Simulation summary

Calculations on NiSe in Fm-3m (at 3 GPa) with r²SCAN yield a density of states within about 0.2 eV of the Fermi energy of 0.658 states/eV per atom and a Fermi-surface average of v<sub>F</sub> of 7.468 10⁵ m/s.
Calculations on NaTi<sub>2</sub>CAs in P4mm, tetragonal with WC (remark: doubtful) yield a density of states within about 0.2 eV of the Fermi energy of 0.432 states/eV per atom.
Calculations on Cu<sub>2</sub>PbPAs in P4mm, tetragonal with DFT-LDA yield a density of states within about 0.2 eV of the Fermi energy of 0.363 states/eV per atom.
With r²SCAN, we obtain for MnMo<sub>3</sub>P<sub>4</sub> in P-6m2, hexagonal a density of states within about 0.2 eV of the Fermi energy of 0.431 states/eV per atom, a spin polarization around the Fermi energy of -20.21 % and a largest single-site spin moment (m<sub>max</sub>) of 1.769 μ_B.
With GGA-PBEsol, we obtain for a 2D form of MoReS<sub>4</sub> (fixed MoReSe<sub>4</sub> cell) a density of states within about 0.2 eV of the Fermi energy of 0.542 states/eV per atom.
With r²SCAN, we obtain for Fe<sub>2</sub>Co<sub>3</sub>Pt<sub>3</sub> in Fmmm, orthorhombic (fixed Fe<sub>2</sub>Co<sub>3</sub>Ni<sub>3</sub> cell) a density of states within about 0.2 eV of the Fermi energy of 0.564 states/eV per atom and a largest single-site spin moment (m<sub>max</sub>) of 2.954 μ_B.
Calculations on CoNiGeSi in Pmm2, orthorhombic (+2.4% (010) biaxial strain, out-of-plane dimension fixed) with AM05 yield a density of states within about 0.2 eV of the Fermi energy of 0.458 states/eV per atom, a Fermi-surface average of v<sub>F</sub> of 3.451 10⁵ m/s, a spin polarization around the Fermi energy of -34.43 %, a largest single-site spin moment (m<sub>max</sub>) of 0.343 μ_B, a total energy per atom referenced to zero strain of 14.69 meV/atom and a half-trace of the in-plane stress tensor (compression negative) of 8.586 GPa.
Calculations on TiPdSi2 in P21/m (-1.2% biaxial strain in the (100) plane) with DFT-LDA yield a density of states within about 0.2 eV of the Fermi energy of 0.329 states/eV per atom, a total energy per atom referenced to zero strain of 2.557 meV/atom and a half-trace of the in-plane stress tensor (compression negative) of -2.381 GPa.
Calculations on antiperovskite Cr<sub>3</sub>GaN in Pm-3m, cubic with PW91 yield a density of states within about 0.2 eV of the Fermi energy of 0.987 states/eV per atom.
With revPBE, we obtain for PtAu in P-6m2, hexagonal (+2.25% (0001) biaxial strain, out-of-plane dimension fixed) (remark: doubtful) a density of states within about 0.2 eV of the Fermi energy of 0.589 states/eV per atom.
Calculations on ordered Ta<sub>0.5</sub>Nb<sub>0.5</sub>N in Imm2, orthorhombic (+2% [001] uniaxial strain) with GGA-PBE (remark: doubtful) yield a density of states within about 0.2 eV of the Fermi energy of 0.064 states/eV per atom.
Calculations on Ta2Nb4C3 in Cm with WC yield a density of states within about 0.2 eV of the Fermi energy of 0.323 states/eV per atom.
Calculations on HfTi<sub>2</sub>C<sub>2</sub>N in P-3m1, trigonal with GGA-PBEsol yield a density of states within about 0.2 eV of the Fermi energy of 0.241 states/eV per atom, a direction-averaged Drude plasma frequency of 5.112 eV, an in-plane Drude plasma frequency of 5.242 eV, a Drude ħω_p (c-axis component) of 4.841 eV, an orientation-averaged ρλ product of 12.91 10⁻¹⁶ Ω m² and an in-plane ρλ product of 12.19 10⁻¹⁶ Ω m².
With GGA-PBEsol, we obtain for Sr<sub>2</sub>TiMnO<sub>6</sub> in P4/mmm, tetragonal (-1.2% [110] uniaxial strain) (remark: not the ground state; doubtful) a density of states within about 0.2 eV of the Fermi energy of 0.093 states/eV per atom and a spin polarization around the Fermi energy of 98.49 %.
With GGA-PBE, we obtain for TiPdAlAs in Pmn2<sub>1</sub>, orthorhombic (+0.8% [010] uniaxial strain) a density of states within about 0.2 eV of the Fermi energy of 0.638 states/eV per atom, a total energy per atom referenced to zero strain of 0.326 meV/atom and a σ (uniaxial, tension positive) of 0.829 GPa.
Calculations on Mo<sub>2</sub>PS<sub>2</sub> in R-3m, rhombohedral with vdW-DF-cx yield a density of states within about 0.2 eV of the Fermi energy of 0.643 states/eV per atom.
With DFT-LDA, we obtain for Sr<sub>2</sub>MoCrO<sub>6</sub> in P4/mmm, tetragonal (+2% isotropic strain within the (001) plane) (remark: not the ground state) a density of states within about 0.2 eV of the Fermi energy of 0.378 states/eV per atom, a spin polarization around the Fermi energy of 26.44 %, a largest single-site spin moment (m<sub>max</sub>) of 2.103 μ_B and a half-trace of the in-plane stress tensor (compression negative) of 7.375 GPa.
Calculations on silicon carbide (SiC) in P6<sub>3</sub>/mmc, hexagonal with GGA-PBEsol yield a density of states within about 0.2 eV of the Fermi energy of 0.125 states/eV per atom and a ΔE relative to R3m of 707.7 meV/atom.
With r²SCAN, we obtain for FeCoNi in P3m1, trigonal (-1.5% [0001] uniaxial strain) a density of states within about 0.2 eV of the Fermi energy of 0.999 states/eV per atom, a Fermi-surface average of v<sub>F</sub> of 2.832 10⁵ m/s, a spin polarization around the Fermi energy of -73.97 % and a largest single-site spin moment (m<sub>max</sub>) of 2.753 μ_B.
Calculations on AuCuSn8 in C222 (+1% uniaxial strain along [010], other dimensions held) with PBE+D3(BJ) yield a density of states within about 0.2 eV of the Fermi energy of 0.438 states/eV per atom, a total energy per atom referenced to zero strain of 0.637 meV/atom and a σ (uniaxial, tension positive) of 0.820 GPa.
With GGA-PBE, we obtain for manganese gallium nitride (Mn<sub>3</sub>GaN) in Pm-3m, cubic (+5.4% shear deformation between [110] and [001]) a density of states within about 0.2 eV of the Fermi energy of 0.727 states/eV per atom, a spin polarization around the Fermi energy of -28.76 %, a largest single-site spin moment (m<sub>max</sub>) of 1.076 μ_B, a total energy per atom referenced to zero strain of 11.19 meV/atom and a τ of 6.161 GPa. Measurements on unstrained Mn3GaN (cubic, Pm-3m) find an ordered moment of 2.34 μB (for Mn, 4.2 K).
With DFT-LDA, we obtain for TiIrO<sub>4</sub> in I-4m2, tetragonal a density of states within about 0.2 eV of the Fermi energy of 0.619 states/eV per atom.
With WC, we obtain for cubic perovskite SrNbO3 in Pm-3m (+0.5% biaxial strain in the (001) plane) a density of states within about 0.2 eV of the Fermi energy of 0.239 states/eV per atom, a total energy per atom referenced to zero strain of 0.780 meV/atom and a half-trace of the in-plane stress tensor (compression negative) of 1.886 GPa.
Calculations on ordered Zr<sub>0.25</sub>Ti<sub>0.75</sub>N in R-3m, rhombohedral with SCAN yield a density of states within about 0.2 eV of the Fermi energy of 0.395 states/eV per atom.
With GGA-PBE, we obtain for HfMoCN in P3m1, trigonal a density of states within about 0.2 eV of the Fermi energy of 0.358 states/eV per atom and a Fermi-surface average of v<sub>F</sub> of 3.567 10⁵ m/s.
Calculations on YbTlSSe in R3m, rhombohedral with revPBE yield a density of states within about 0.2 eV of the Fermi energy of 1.791 states/eV per atom and a Fermi-surface average of v<sub>F</sub> of 1.053 10⁵ m/s.
With DFT-LDA, we obtain for BaPd<sub>2</sub>PAs in P4/mmm, tetragonal (+3% (001) biaxial strain, out-of-plane dimension fixed) (remark: doubtful) a density of states within about 0.2 eV of the Fermi energy of 0.335 states/eV per atom.
Calculations on ordered LiHgSnSb<sub>1.5</sub>As<sub>0.5</sub> in Fmm2, orthorhombic with GGA-PBE yield a density of states within about 0.2 eV of the Fermi energy of 0.223 states/eV per atom.
With PBE+D3(BJ), we obtain for SbNbCl8 in C2/m (at 1 GPa) a density of states within about 0.2 eV of the Fermi energy of 0.299 states/eV per atom.
With GGA-PBEsol, we obtain for Sn in Fm-3m (-2.4% uniaxial strain along [111]) a density of states within about 0.2 eV of the Fermi energy of 0.528 states/eV per atom and a Fermi-surface average of v<sub>F</sub> of 14.96 10⁵ m/s.
Calculations on HfTa<sub>2</sub>W<sub>2</sub>Cr in C2/m, monoclinic with GGA-PBE yield a density of states within about 0.2 eV of the Fermi energy of 0.465 states/eV per atom.
Calculations on HfTi<sub>2</sub>CN<sub>2</sub> in P3m1, trigonal with r²SCAN yield a density of states within about 0.2 eV of the Fermi energy of 0.351 states/eV per atom.